DFT results

## TiGa2Al (I-4m2)
r²SCAN results
reflectance at a wavelength of 450 nm: 52 %
reflectance at a wavelength of 550 nm: 53 %
reflectance at a wavelength of 633 nm: 49 %
reflectance at a wavelength of 650 nm: 49 %

## monoclinic SrCO3 (P21/m)
r²SCAN results
average electron effective mass: 1.30 m_0

## monoclinic Li3ScBr4Cl2 (C2)
r²SCAN results
calculated band gap: 3.61 eV

## TaSi (P213)
r²SCAN results
mean atoms-in-molecules (AIM) basin volume for Ta: 14.8 Å^3
mean atoms-in-molecules (AIM) basin volume for Si: 16.8 Å^3

## La2MnPt9 (P4/mmm)
r²SCAN results
La 5d partial density of states at the Fermi level per eV per La atom: 0.28
La 4f partial density of states at the Fermi level per eV per La atom: 0.023
Mn 3d partial density of states at the Fermi level per eV per Mn atom: 0.21
Pt 5d partial density of states at the Fermi level per eV per Pt atom: 0.74

## orthorhombic TiNbIrPt (Pmmm)
r²SCAN results
atomic volume: 15.5 Å³/atom

## cubic TiPdAgIn (F-43m)
r²SCAN results
average Ti Bader charge: 1.41 e
average Pd Bader charge: -1.08 e
average Ag Bader charge: -0.61 e
average In Bader charge: 0.28 e

## trigonal BiAlRhO6 (P-31c)
r²SCAN results
magnitude of the O quadrupole coupling constant: 6.08 MHz
highest zero-field quadrupole resonance frequency of the O nuclei: 1.64 MHz

## tetragonal Mg30CoCrO32 (P4/mmm)
r2SCAN+U results
magnitude of the Cr quadrupole coupling constant: 3.85 MHz
highest zero-field quadrupole resonance frequency of the Cr nuclei: 1.92 MHz

## defect chalcopyrite CdIn2Te4 (I-4)
r2SCAN+rVV10 results
principal component of the electric field gradient at the cadmium site: -0.58 ×10²¹ V/m²
Cd quadrupolar asymmetry parameter ηQ: 0.00
principal component of the electric field gradient at the tellurium site: -24.3 ×10²¹ V/m²
Te quadrupolar asymmetry parameter ηQ: 0.59

## tetragonal Ni9Zn2Sn (P4/mmm)
r²SCAN results
absorption cross section per particle volume (C_abs/V) for a small sphere immersed in water, 400 to 700 nm: 20 μm²/μm³
absorption cross section per particle volume (C_abs/V) for a small sphere immersed in water, 700 to 1350 nm: 3.4 μm²/μm³

## La6CoPtAu2 (P21/c)
r²SCAN results
first-neighbor distance r(La–Co): 2.63 Å
first-neighbor distance r(La–Pt): 2.93 Å
first-neighbor distance r(La–Au): 3.09 Å

## monoclinic KTl2NpBr6 (P21/c)
r2SCAN+U results
first-neighbor distance r(Np–Br): 2.91 Å
first-neighbor distance r(K–Br): 3.23 Å
first-neighbor distance r(Tl–Br): 3.28 Å

## monoclinic Y4US7 (Cm)
r²SCAN results
enthalpy of formation: -2.27 eV per atom

## trigonal Cs3Ca2CdBr9 (P-3m1)
r2SCAN+rVV10 results
ΔE(VB1–VB2): 0.00 eV

## orthorhombic AlNbO4 (Pbcn)
r2SCAN with spin–orbit coupling results
VB spin splitting: 0.00 meV
valence-band linear Rashba/Dresselhaus spin-splitting coefficient: 0.00 eV Å
spin-splitting energy ΔE (CB): 0.00 meV
spin-splitting parameter α of the conduction band: 0.00 eV Å